Co2DyGe2 (I4/mmm, tetragonal); GGA-PBEsol; net magnetic moment μ: 1.0 μB per atom
BrClHNa (Cm, monoclinic), (010) surface, 4.4 Å slab; GW (G0W0@r2SCAN) (remark: doubtful); theoretical minimum direct energy gap: 8.995 eV
In2Mg (C2/c, monoclinic); SevenNet-l3i5 (machine-learned potential) (remark: doubtful; without LO-TO splitting); highest-frequency Γ mode without LO–TO splitting: 138 cm^-1
B2Ir2Y (Fddd, orthorhombic), (010) surface, 4.6 Å slab; r2SCAN meta-GGA; E_vac − EF: 4.5 eV
gamma-Nb5Si3, Rh on the Si site, 1 out of 12; HSE06 hybrid DFT; DOS within ~0.4 eV of EF: 0.481 states/eV per atom
Cl6CsInK2 (R3, rhombohedral), Na on the K site (site 2 of 2), 1 out of 6; DD-r2SCANH; theoretical largest gap near EF: 7.560 eV; theoretical highest occupied to lowest unoccupied eigenvalue gap: 7.560 eV
MgInAl (P4/nmm), neutral In vacancy, 54-atom cell, from the pure elements; mBEEF (remark: doubtful: it includes the strain energy of another functional's geometry); formation energy E_f: 0.5 eV
N3Ti4 (I4/mmm, tetragonal), (100) surface, 8.4 Å slab; r2SCAN+D3(BJ); DOS within ~0.2 eV of EF: 0.620 states/eV per atom
AgBaMg (P4/nmm, tetragonal), (100) surface, 11.7 Å slab; GGA-PBEsol (remark: doubtful); DOS within ~0.2 eV of EF: 0.757 states/eV per atom
GeSSe (P21/c, monoclinic); rev-vdW-DF2; directionally averaged hole effective mass (harmonic mean): 0.535 m₀
Ru2Al3 (I4/mmm), (101) surface, 9.0 Å film; PET-MAD-S 1.6 (machine-learned potential); surface energy per unit area: 2.7 J/m^2
Al2LaSc (P4/mmm, tetragonal), Zn on the Al site, Zn doping level: 25%; GGA-PBEsol; DOS within ~0.4 eV of EF: 0.654 states/eV per atom
Sc8As4S3 (C2/m), In substituting for Sc (next to 3 As and 2 S), 12.5% In; r2SCAN meta-GGA; lattice constant a: 10.65 Å; b-axis lattice constant: 10.61 Å; lattice constant c: 7.566 Å; average bond length at the dopant site (5 nearest neighbors): 2.990 Å; relative change in volume per atom: 2.512 %
STe2Zn3 (Imm2, orthorhombic); Stillinger-Weber (force field); mean atomic volume: 25 Å^3/atom
Ag4CuIn (P3m1), (11-20) surface, 5.9 Å film; GGA-PBEsol; E_vac − EF: 4.3 eV
Pb2SeO4F2 (C2/c), (110) surface, 8.7 Å film; r2SCAN meta-GGA; conduction band minimum below the vacuum level: 2.2 eV
ordered La3GeTe1.5S0.5 (P-1, triclinic), neutral La monovacancy (next to 1 Ge, 2 S and 3 Te), simulation box of 36 atoms; r2SCAN meta-GGA; mean radial displacement of the defect's first coordination shell (positive outward): 0.100 Å; maximum displacement of a host atom from its unrelaxed position: 0.218 Å
GeP2Zn (C2, monoclinic); MACE-MPA-0 (machine-learned potential); polycrystalline shear modulus in the Voigt-Reuss-Hill approximation: 31.98 GPa; Young's modulus (Voigt–Reuss–Hill average): 83.34 GPa; elastic stiffness c11: 111.8 GPa; elastic stiffness c12: 40.81 GPa; elastic stiffness c13: 56.65 GPa; elastic stiffness c33: 102.9 GPa
GaPd2Sr (R-3m, rhombohedral), neutral Sr monovacancy (16-fold site), simulation box of 48 atoms; HSE06 hybrid DFT; DOS within ~0.4 eV of EF: 0.343 states/eV per atom
LuSbO4 (P4/nbm); GGA-PBEsol; formation energy from the elements: -2.4 eV atom⁻¹
Pb6SrY (Fm-3m, cubic), neutral Sr monovacancy, 32-atom supercell, referenced to the pure elements; r2SCAN meta-GGA; formation energy E_f: 2.0 eV
SnLaBiPbO6 (R3); r2SCAN meta-GGA; directionally averaged hole effective mass (harmonic mean): 2.812 m₀
F6Li2Zr (P-31m, trigonal), (10-11) surface, 12.6 Å slab; SOGGA; theoretical band gap Eg: 6.5 eV
Ga2GeRh5 (Pbam, orthorhombic), neutral Ga-on-Rh antisite defect (next to 4 Ga, 1 Ge and 8 Rh), simulation box of 32 atoms; HSE06 hybrid DFT; DOS within ~0.4 eV of EF: 0.350 states/eV per atom
CHf2N3Ta2 (P-3m1, trigonal); AM05 (remark: doubtful: it includes the strain energy of another functional's geometry); formation energy from the elements: -1.5 eV atom⁻¹
MnRh2Sc (Fm-3m, cubic); SevenNet-l3i5 (machine-learned potential) (remark: without LO-TO splitting); highest-frequency Γ mode without LO–TO splitting: 197 cm^-1
Mn2Fe4Ni (R-3m), (11-20) surface, 4.8 Å film; r2SCAN meta-GGA; DOS within ~0.2 eV of EF: 0.715 states/eV per atom; spin polarization around the Fermi energy: -57.82 %; largest local spin magnetic moment μ_spin: 4.112 μ_B
AgAl (Fd-3m, cubic), (001) surface, 6.0 Å slab; HISS; E_vac − EF: 4.3 eV
BaNiSi (P4/nmm, tetragonal), (101) surface, 11.1 Å slab; GGA-PBEsol; surface energy per unit area: 0.8 J/m^2
Hf3Ge2 (P4/mbm); rev-vdW-DF2; DOS within ~0.4 eV of EF: 0.641 states/eV per atom
Co2Cu5 (Immm, orthorhombic); PET-OMat-S (machine-learned potential); lowest zone-center optical phonon frequency (negative if imaginary): 69.11 cm^-1
C6Ca (P63/mmc, hexagonal), neutral Ca self-interstitial, 42-atom host supercell, Ca-rich regime; TPSS (remark: doubtful: it includes the strain energy of another functional's geometry); formation energy E_f: 0.7 eV